Computed values

r2SCAN with half a core hole run on InGaZnO4 with an amorphous structure, O atom (neighbours Ga at 1.86 Å (which has 4 O), Ga at 1.88 Å (4 O), In at 2.20 Å (5 O); 2.41 Å from the defect) at an O vacancy (charge +2; the missing O was bonded to 2 Ga and 1 Zn; nearest metals Ga at 1.6 Å, Zn at 1.9 Å, Zn at 2.5 Å, Ga at 2.8 Å and Zn at 3.1 Å) (remark: such values missed their lab check; a learned potential made the glass; includes a lasting rearrangement of the glass) finished: ΔE_onset (O K-edge XAS, relative to the same atom without the defect) = 0.95 eV, defect-induced shift of the same atom's O K-edge absorption centroid = 0.45 eV
LAK with a full core hole on r2SCAN geometries run on amorphous InGaZnO_x (In/Ga/Zn molar ratio 4/2/3), O atom (neighbours Ga at 1.94 Å (which has 5 O), Zn at 1.96 Å (4 O), In at 2.21 Å (6 O), In at 2.25 Å (5 O); 2.45 Å from the defect) at an O vacancy (charge 0; the missing O was bonded to 3 In and 1 Zn; nearest metals In at 1.9 Å, In at 2.2 Å, Zn at 2.3 Å, In at 2.3 Å and Zn at 3.2 Å) (remark: such values missed their lab check; a learned potential made the glass; it may ionize in a larger cell) finished: ΔE_onset (O K-edge XAS, relative to the same atom without the defect) = -0.22 eV, defect-induced shift of the same atom's O K-edge absorption centroid = -0.01 eV
LAK with a full core hole on r2SCAN geometries run on amorphous In-Zn oxide (In:Zn = 1:3), O atom (neighbours Zn at 2.02 Å (which has 4 O), Zn at 2.04 Å (4 O), In at 2.13 Å (5 O), In at 2.57 Å (6 O), In at 2.62 Å (5 O); 1.77 Å from the defect) at an O vacancy (charge +2; the missing O was bonded to 3 In and 1 Zn; nearest metals In at 2.0 Å, In at 2.2 Å, In at 2.6 Å, Zn at 2.8 Å and Zn at 2.9 Å) (remark: such values missed their lab check; a learned potential made the glass; includes a lasting rearrangement of the glass) finished: ΔE_onset (O K-edge XAS, relative to the same atom without the defect) = -0.76 eV, defect-induced shift of the same atom's O K-edge absorption centroid = -0.08 eV
LAK with a full core hole on r2SCAN geometries run on Ga2O3 with an amorphous structure, O atom (neighbours Ga at 1.85 Å (which has 4 O), Ga at 1.89 Å (5 O), Ga at 2.04 Å (5 O); 2.37 Å from the defect) at an O vacancy (charge +2; the missing O was bonded to 3 Ga; nearest metals Ga at 2.1 Å, Ga at 2.1 Å, Ga at 2.3 Å, Ga at 2.7 Å and Ga at 3.1 Å) (remark: such values missed their lab check; a learned potential made the glass) finished: ΔE_onset (O K-edge XAS, relative to the same atom without the defect) = 0.23 eV, defect-induced shift of the same atom's O K-edge absorption centroid = -0.05 eV
r2SCAN with a full core hole run on amorphous In-Ga oxide (In:Ga = 3:1), O atom (neighbours Ga at 1.84 Å (which has 4 O), In at 2.11 Å (5 O), In at 2.21 Å (6 O); 2.57 Å from the defect) at an O vacancy (charge 0; the missing O was bonded to 2 In and 2 Ga; nearest metals Ga at 1.8 Å, In at 1.9 Å, Ga at 2.2 Å, In at 2.7 Å and Ga at 3.3 Å) (remark: such values missed their lab check; a learned potential made the glass; it may ionize in a larger cell) finished: ΔE_onset (O K-edge XAS, relative to the same atom without the defect) = 0.03 eV, defect-induced shift of the same atom's O K-edge absorption centroid = 0.06 eV
r2SCAN with half a core hole run on amorphous InGaZnO_x (In/Ga/Zn molar ratio 1/1/4), O atom (neighbours Zn at 1.87 Å (which has 4 O), Zn at 2.07 Å (4 O), In at 2.10 Å (5 O), Zn at 2.44 Å (5 O); 3.99 Å from the defect) at an O vacancy (charge 0; the missing O was bonded to 1 Ga and 2 Zn; nearest metals Ga at 1.5 Å, Zn at 1.7 Å, Zn at 1.7 Å, Zn at 3.4 Å and Zn at 3.4 Å) (remark: such values missed their lab check; a learned potential made the glass) finished: ΔE_onset (O K-edge XAS, relative to the same atom without the defect) = -0.10 eV, defect-induced shift of the same atom's O K-edge absorption centroid = -0.40 eV
LAK with a full core hole on r2SCAN geometries run on amorphous InGaZnO_x (In/Ga/Zn molar ratio 5/1/3), O atom (neighbours Ga at 1.83 Å (which has 5 O), In at 2.10 Å (5 O), In at 2.16 Å (4 O); 3.34 Å from the defect) at an O vacancy (charge 0; the missing O was bonded to 3 In and 1 Zn; nearest metals In at 1.7 Å, In at 1.8 Å, In at 2.7 Å, Zn at 2.7 Å and In at 3.6 Å) (remark: such values missed their lab check; a learned potential made the glass) finished: ΔE_onset (O K-edge XAS, relative to the same atom without the defect) = -0.26 eV, defect-induced shift of the same atom's O K-edge absorption centroid = 0.02 eV
LAK with a full core hole on r2SCAN geometries run on amorphous InGaZnO_x (In/Ga/Zn molar ratio 1/2/1), O atom (of those within 4 Å) whose 1s level changes most at an O vacancy (charge 0) (remark: such values missed their lab check; a learned potential made the glass; some sites include a lasting rearrangement of the glass) finished: average defect-induced shift in the oxygen K-edge absorption onset over 16 sites, each referenced to the same atom without the defect = -0.24 eV, displacement of the oxygen K-edge absorption threshold energy from the same atom's defect-free value, minimum over 16 sites = -0.86 eV, displacement of the oxygen K-edge absorption threshold energy from the same atom's defect-free value, maximum over 16 sites = 0.24 eV, 1σ width of the distribution of O K-edge absorption onset shifts over 16 sites = 0.30 eV, E_onset(defect) − E_onset(defect-free) for the O K edge of the same atom, averaged over the 4 sites bound to 2 Ga and 1 Zn = -0.13 eV, shift of the onset of the O K-edge absorption (relative to the same atom without the defect, mean over the 4 sites where it's bonded to 1 In, 1 Ga and 1 Zn) = -0.44 eV
r2SCAN with a full core hole run on amorphous In-Ga-O with In:Ga = 1:1, O atom (neighbours Ga at 2.02 Å (which has 5 O), In at 2.17 Å (5 O), In at 2.19 Å (6 O), Ga at 2.27 Å (4 O); 2.37 Å from the defect) at an O vacancy (charge 0; the missing O was bonded to 3 In and 1 Ga; nearest metals Ga at 1.8 Å, In at 1.8 Å, In at 2.2 Å, In at 2.5 Å and Ga at 3.3 Å) (remark: such values missed their lab check; a learned potential made the glass) finished: ΔE_onset (O K-edge XAS, relative to the same atom without the defect) = -0.52 eV, defect-induced shift of the same atom's O K-edge absorption centroid = -0.15 eV
LAK with a full core hole on r2SCAN geometries run on amorphous In2O3, O atom (of a hydroxyl; neighbours In at 2.16 Å (which has 5 O), In at 2.33 Å (5 O), In at 2.34 Å (6 O); H at 0.967 Å; 0.97 Å from the defect) at interstitial H (charge +1; as a hydroxyl; nearest metals In at 2.7 Å, In at 2.7 Å, In at 2.7 Å, In at 2.8 Å and In at 2.9 Å) (remark: such values missed their lab check; a learned potential made the glass) finished: ΔE_onset (O K-edge XAS, relative to the same atom without the defect) = 2.61 eV, defect-induced shift of the same atom's O K-edge absorption centroid = 0.89 eV
r2SCAN with a full core hole run on amorphous InGaZnO_x (In/Ga/Zn molar ratio 4/1/1), O atom (of a hydroxyl; neighbours In at 2.11 Å (which has 5 O), In at 2.15 Å (5 O); H at 0.990 Å; 0.99 Å from the defect) at interstitial H (charge +1; as a hydroxyl; nearest metals In at 2.6 Å, In at 2.6 Å, In at 2.7 Å, In at 3.2 Å and In at 3.5 Å) (remark: such values missed their lab check; a learned potential made the glass; the structure isn't a minimum in HSE06) finished: ΔE_onset (O K-edge XAS, relative to the same atom without the defect) = 1.68 eV, defect-induced shift of the same atom's O K-edge absorption centroid = 1.11 eV
r2SCAN with a full core hole run on amorphous InGaZnO_x (In/Ga/Zn molar ratio 10/1/1), O atom (neighbours In at 2.11 Å (which has 6 O), In at 2.12 Å (4 O), Zn at 2.13 Å (4 O), In at 2.28 Å (3 O); 3.35 Å from the defect) at an O vacancy (charge 0; the missing O was bonded to 3 In; nearest metals In at 1.3 Å, In at 1.9 Å, In at 2.5 Å, In at 3.6 Å and In at 3.6 Å) (remark: such values missed their lab check; a learned potential made the glass; includes a lasting rearrangement of the glass) finished: ΔE_onset (O K-edge XAS, relative to the same atom without the defect) = 0.23 eV, defect-induced shift of the same atom's O K-edge absorption centroid = -0.22 eV
r2SCAN with a full core hole run on amorphous In-Zn-O with In:Zn = 1:1, O atom (neighbours In at 2.06 Å (which has 5 O), In at 2.14 Å (5 O), In at 2.19 Å (6 O); 3.16 Å from the defect) at an O vacancy (charge 0; the missing O was bonded to 3 In and 1 Zn; nearest metals In at 2.0 Å, In at 2.4 Å, Zn at 2.6 Å, In at 2.8 Å and Zn at 3.4 Å) (remark: such values missed their lab check; a learned potential made the glass) finished: ΔE_onset (O K-edge XAS, relative to the same atom without the defect) = -0.74 eV, defect-induced shift of the same atom's O K-edge absorption centroid = 0.28 eV
r2SCAN with a full core hole run on amorphous InGaZnO_x (In/Ga/Zn molar ratio 3/1/2), O atom (neighbours Ga at 1.90 Å (which has 4 O), Zn at 1.96 Å (3 O), Zn at 2.08 Å (4 O), In at 2.26 Å (5 O); 2.98 Å from the defect) at an O vacancy (charge +2; the missing O was bonded to 1 In and 2 Zn; nearest metals Zn at 2.2 Å, In at 2.6 Å, Zn at 2.9 Å, Zn at 3.2 Å and In at 3.2 Å) (remark: such values missed their lab check; a learned potential made the glass) finished: ΔE_onset (O K-edge XAS, relative to the same atom without the defect) = 0.31 eV, defect-induced shift of the same atom's O K-edge absorption centroid = 0.02 eV
r2SCAN with half a core hole run on amorphous InGaZnO_x (In/Ga/Zn molar ratio 3/1/1), O atom (neighbours Zn at 1.89 Å (which has 3 O), Zn at 1.97 Å (4 O), Zn at 2.04 Å (4 O), Zn at 2.12 Å (4 O); 3.14 Å from the defect) at an O vacancy (charge +2; the missing O was bonded to 1 In and 3 Zn; nearest metals Zn at 2.2 Å, Zn at 2.6 Å, In at 2.7 Å, Zn at 2.7 Å and Zn at 3.3 Å) (remark: such values missed their lab check; a learned potential made the glass) finished: ΔE_onset (O K-edge XAS, relative to the same atom without the defect) = -0.44 eV, defect-induced shift of the same atom's O K-edge absorption centroid = 0.09 eV
r2SCAN with a full core hole run on amorphous InGaZnO_x (In/Ga/Zn molar ratio 5/1/6), O atom (of a hydroxyl; neighbours In at 2.16 Å (which has 6 O), Zn at 2.16 Å (5 O), Zn at 2.18 Å (5 O); H at 0.966 Å; 0.97 Å from the defect) at interstitial H (charge +1; as a hydroxyl; nearest metals Zn at 2.6 Å, Zn at 2.6 Å, In at 2.6 Å, Zn at 2.8 Å and Zn at 2.8 Å) (remark: such values missed their lab check; a learned potential made the glass; includes a lasting rearrangement of the glass) finished: ΔE_onset (O K-edge XAS, relative to the same atom without the defect) = 1.32 eV, defect-induced shift of the same atom's O K-edge absorption centroid = 0.86 eV